DFT results

* rock-salt PrN, electron transport: r²SCAN with spin–orbit coupling (remark: The undoped crystal's own electrons and holes change the coefficient by 10 μV/K or more up to 10¹⁹ per cm³ at 300 K, up to 10¹⁹ at 600 K and up to 10²⁰ at 900 K, and the second set's often at heavier doping and lower temperature too. Those values hang on the gap, and on giving electrons and holes the same relaxation time. r2SCAN usually makes a gap too narrow. In the DFT code and without spin-orbit coupling, HSE06 gives these bands a gap of 0.54 eV) max. power factor/τ (T = 300 K) 6.2 ×10¹⁰ W/(m K² s), max. power factor/τ (T = 600 K) 18 ×10¹⁰ W/(m K² s), max. power factor/τ (T = 900 K) 34 ×10¹⁰ W/(m K² s)
* Rb2U3O14Te2 [P-1], electron transport: HSE06 with spin–orbit coupling (remark: The electrons are so heavy that they may hop rather than move in bands, which the calculation assumes) max. power factor/τ (T = 300 K) 4.9 ×10¹⁰ W/(m K² s), max. power factor/τ (T = 600 K) 4.6 ×10¹⁰ W/(m K² s), max. power factor/τ (T = 900 K) 4.5 ×10¹⁰ W/(m K² s)
* BiCa2Ba2SbS [I4mm], electron transport: HSE06 with spin–orbit coupling max. power factor/τ (T = 300 K) 2.7 ×10¹⁰ W/(m K² s), max. power factor/τ (T = 600 K) 7.2 ×10¹⁰ W/(m K² s), max. power factor/τ (T = 900 K) 13 ×10¹⁰ W/(m K² s)
* GeSi7O16 [P3121], electron transport: r²SCAN with spin–orbit coupling max. power factor/τ (T = 300 K) 2.9 ×10¹⁰ W/(m K² s), max. power factor/τ (T = 600 K) 8.6 ×10¹⁰ W/(m K² s), max. power factor/τ (T = 900 K) 14 ×10¹⁰ W/(m K² s)
* SnAlAgTe4 [I-4], electron transport: HSE06 with spin–orbit coupling max. power factor/τ (T = 300 K) 4.7 ×10¹⁰ W/(m K² s), max. power factor/τ (T = 600 K) 14 ×10¹⁰ W/(m K² s), max. power factor/τ (T = 900 K) 22 ×10¹⁰ W/(m K² s)
* Sr3Ca3As4P2 [P-62m], holes: HSE06 with spin–orbit coupling max. power factor/τ (T = 300 K) 4.0 ×10¹⁰ W/(m K² s), max. power factor/τ (T = 600 K) 13 ×10¹⁰ W/(m K² s), max. power factor/τ (T = 900 K) 23 ×10¹⁰ W/(m K² s)
* Ga4SbAs3 [P-43m], hole carriers: r²SCAN with spin–orbit coupling (remark: The undoped crystal's own electrons and holes change the coefficient by 10 μV/K or more up to 10¹⁸ per cm³ at 600 K and up to 10¹⁹ at 900 K, and the second set's often at heavier doping and lower temperature too. Those values, of which some even have their sign reversed, hang on the gap, and on giving electrons and holes the same relaxation time. r2SCAN usually makes a gap too narrow. HSE06 gives these bands a gap of 0.69 eV) maximum PF/τ at 300 K with a Seebeck coefficient of at least 100 μV/K in magnitude 4.9 ×10¹⁰ W/(m K² s), maximum PF/τ at 600 K with a Seebeck coefficient of at least 100 μV/K in magnitude 20 ×10¹⁰ W/(m K² s), maximum PF/τ at 900 K with a Seebeck coefficient of at least 100 μV/K in magnitude 45 ×10¹⁰ W/(m K² s)
* CuYBaSe3 [Cmcm], hole carriers: HSE06 with spin–orbit coupling max. power factor/τ (T = 300 K) 5.3 ×10¹⁰ W/(m K² s), max. power factor/τ (T = 600 K) 15 ×10¹⁰ W/(m K² s), max. power factor/τ (T = 900 K) 25 ×10¹⁰ W/(m K² s)
* RbPt2Se3 [R-3m], electrons: HSE06 with spin–orbit coupling max. power factor/τ (T = 300 K) 8.7 ×10¹⁰ W/(m K² s), max. power factor/τ (T = 600 K) 23 ×10¹⁰ W/(m K² s), max. power factor/τ (T = 900 K) 37 ×10¹⁰ W/(m K² s)
* IrSnCuS4 [Imma], electron transport: r²SCAN with spin–orbit coupling (remark: The undoped crystal's own electrons and holes change the coefficient by 10 μV/K or more up to 10¹⁸ per cm³ at 900 K, and the second set's often at heavier doping and lower temperature too. Those values hang on the gap, and on giving electrons and holes the same relaxation time. r2SCAN usually makes a gap too narrow. HSE06 gives these bands a gap of 1.54 eV) max. power factor/τ (T = 300 K) 10 ×10¹⁰ W/(m K² s), max. power factor/τ (T = 600 K) 32 ×10¹⁰ W/(m K² s), max. power factor/τ (T = 900 K) 53 ×10¹⁰ W/(m K² s)
* VMgLiO4 [Cmcm], hole carriers: r²SCAN with spin–orbit coupling max. power factor/τ (T = 300 K) 12 ×10¹⁰ W/(m K² s), max. power factor/τ (T = 600 K) 33 ×10¹⁰ W/(m K² s), max. power factor/τ (T = 900 K) 47 ×10¹⁰ W/(m K² s)
* Sr5BaS6 [C2/m], hole carriers: HSE06 with spin–orbit coupling maximum PF/τ at 300 K with a Seebeck coefficient of at least 100 μV/K in magnitude 9.5 ×10¹⁰ W/(m K² s)